Q: What does ωB97M-V//ωB97X-D3(BJ) give for the reaction NbCl5(PH3)(g) + e⁻ → NbCl4(PH3)⁻(g) + Cl(g) (remark: not checked against measurements; far from the other functionals)?
A: The thermodynamic energy threshold E_thr at 0 K is 0.11 eV.

Task: estimate the DFT-PBEsol result for an Ar interstitial defect (Ar_{i}) in zinc-blende SiGe (F-43m, no. 216) (ordered alloy, lowest-energy configuration along the migration path) (remark: not checked against measurements).
Answer: relaxation volume ΔV_rel of the 0 charge state 25.6 Å3

Task: estimate the B2GP-PLYP-D3(BJ)//ωB97X-D3(BJ) result for gaseous MoO(OH)⁻ (triplet, anion of: hydroxooxomolybdenum) (remark: the singlet is spin-contaminated, so the true gap is probably about twice this).
Answer: singlet energy relative to the triplet (without ZPE) 0.28 eV

Task: estimate the PBE0-D3(BJ)//ωB97X-D3(BJ) result for gaseous SeO(OH)2 (name: dihydroxooxoselenium) (remark: not checked against measurements).
Answer: first vertical ionization energy 10.77 eV, adiabatic IP 10.40 eV, adiabatic electron affinity (AEA) with the anion as a loose complex of fragments 1.84 eV and vertical electron detachment energy of the weakly bound anionic fragment complex 2.85 eV

Task: estimate the DFT (LDA) result for the tetragonal (P42/nmc) phase of ZrO2 doped with Mg on 3.12% of cation sites, with 1.56% of the O sites vacant for charge compensation (zero stress, one Zr31MgO63 special quasirandom structure (SQS)) (remark: the same calculation in r2SCAN+rVV10 missed its lab check).
Answer: E − E_Pca2_1 -2.2 meV per formula unit

Q: What does transition-state theory on ωB97M-V//r2SCAN+rVV10 give for the reaction O-H* + Mo(C6H6)2 → O-Mo(C6H6)(C6H6·H)* on a-HfO2 with a surface OH coverage of 6.7 per nm² (lateral cell area 1.19 nm², under 10 Pa of gas) (remark: r2SCAN+rVV10 missed its lab check on sticking probabilities; a lower path may exist; one patch of a glass that a learned potential made; with estimated vibrations)?
A: The log10 of the forward rate constant from the adsorbed state (s⁻¹) at 250 °C is -7.5.

Task: estimate the transition-state theory on r2SCAN+rVV10 result for the reaction Si-N + H2O → Si-OH + H-N of one molecule with one Si-N bond in a-SiCN:H (39 at.% H, Si36N22C28H54) (attack at Si bearing 1 N and 3 C, one 1.77 Å bond chosen as representative, leaving N attached to 3 Si with its other bonds 113° and 119° from it) (remark: not checked against measurements; the glass is a bond-switching model; no tunnelling or back reaction).
Answer: log10 of the frequency factor in s⁻¹ at 900 °C, zero-point term included 11.4

Task: estimate the HSE06 ΔSCF result for a Si atom (bonded to 1 F at 1.60 Å, 1 O at 1.62 Å and 2 N at 1.70 to 1.77 Å; bonded to the added F; 4.1 Å into the amorphous Si4O5N2 from the interface) at a Si dangling bond (backed by two N and one O) with added F (charge 0; 4.1 Å into the amorphous Si4O5N2 from the interface) in a stack of Si4O5N2 on (001)-oriented Si (remark: atoms' shifts narrowly missed their lab check; one small model of the interface; the frozen core made Si's shifts 12% too large in test molecules).
Answer: ΔBE (Si 2p, same atom, with defect minus without) 1.04 eV

Task: estimate the ωB97M-V/SMD//B3LYP-D4 with no outer waters result for aqueous [Hf(C6H4O2)(OH)2(H2O)2] (distorted octahedral, singlet, ligand bound by 2 phenolic O; ligand, in any protonation state: catecholate).
Answer: q_IAO(Hf) 1.74 e, intrinsic atomic orbital charge on the catecholate ligand -1.20 e, mean IAO fragment charge per hydroxido ligand -0.47 e, mean IAO charge of the aqua ligands 0.20 e and q_IAO(most positive H) 0.448 e

Task: estimate the DFT-PBEsol result for Ag grown pseudomorphically on Os(0001) (remark: the same calculation in r2SCAN+rVV10 missed its lab check on wetting).
Answer: per-atom energy of deposited monolayer 1 relative to the unstrained bulk metal (negative if the film wets the substrate) -0.33 eV, formation energy per atom of monolayer 2 relative to the unstrained bulk metal 0.00 eV, formation energy per atom of monolayer 3 relative to the unstrained bulk metal 0.07 eV, change in surface free energy from the first ML at 0 K, with the metal chemical potential set to the bulk metal -0.82 J m-2, binding energy per atom of the first monolayer relative to free atoms (positive = bound) 3.42 eV and energy cost per atom of placing the first monolayer in the second layer, with the substrate's top layer above it 1.70 eV

Task: estimate the RPBE at r2SCAN's lattice result for Sn on Si's site next to interstitial O in alpha-quartz SiO2 (P3221) (charge +2, C1 symmetry, local vibrational mode: the only one, mainly a stretch of O-O) (remark: its lab check passed, but had no case like this).
Answer: harmonic wavenumber ν̃ 1361 cm⁻¹

Q: What does optB88-vdW//rev-vdW-DF2 give for conversion of surface-bound cyclo[C(C(CH2)2)CH(O)CHC(CH)CHCH] to cyclo[C(C(CH2)2)CH(O)CHC(C)CHCH] by O adatoms, with OH* as co-product, on Ru(0001) (remark: the same calculation in rev-vdW-DF2 missed its lab check)?
A: The ETS − EIS, with the reactants adsorbed separately as the initial state is 1.49 eV.